one Sc atom on a free-standing octahedral (1T) TiS2 monolayer missing one S atom from its upper face was studied in rev-vdW-DF2 on r2SCAN+rVV10 geometries (remark: the same calculation in r2SCAN+rVV10 missed its lab check; a lower state that displaces an atom of the sheet isn't counted), where its E_bind at the most favourable binding site, free-atom reference, positive when bound equals 5.67 eV and its energy relative to an adatom on the pristine sheet at its deepest site equals 0.43 eV.